{"compound": "InSe: monolayer InSe with 1 Au and 2 O added, and 1 Se removed, structure 43bd14", "method": "Our DFT code (PBEsol)", "relative energy (starting structure = 0) [eV]": -1.67}
{"compound": "YAuS2 (0001) surface", "space_group": "P6_3/mmc", "method": "band alignment (HSE06, as a correction to r²SCAN+rVV10)", "limiting carrier injection barrier from rutile TiO2 (HSE06) [eV]": -2.15, "HSE06 electron injection barrier from rutile TiO2 at the most stable facet [eV]": 1.35, "hole barrier height from rutile TiO2 (HSE06) [eV]": -2.15}
{"compound": "GaInSb2 (strain: −1.1%)", "method": "VASP (HSE06, coarse mesh)", "bimolecular radiative recombination coefficient B [10⁻¹⁰ cm³/s]": 1.03, "log10 of the direct Auger recombination coefficient for electrons [cm⁶/s]": -26.74, "lower of the Γ–X and Γ–L valley separations [eV]": 0.277}
{"compound": "SnSe, doped with 10^18.64 cm⁻³ Li and 10^18 cm⁻³ Sb, grown at 283 °C with anion share 1", "method": "Our DFT code (r²SCAN)", "log₁₀ of the free-hole density nh in cm⁻³": 19.31, "log₁₀ of the charge carried by compensating defects in e per cm³": 17.99, "log10 of the solid solubility limit in atoms/cm³": 19.44, "supersaturation expressed as a chemical potential difference [eV]": -0.116}